First-principles data

r2SCAN gives ordered AlSb0.5P0.5 (I-42d) a formation energy of -0.5 eV atom⁻¹. r2SCAN+rVV10 predicts that As2La3Se (Immm) has a formation energy of -2.0 eV atom⁻¹. HSE06 predicts that IrO6Sc3 (R-3) has a formation energy of -2.9 eV atom⁻¹. r2SCAN+rVV10 predicts that AgBr6GdNa2 (P21/c) has a formation energy of -1.6 eV atom⁻¹.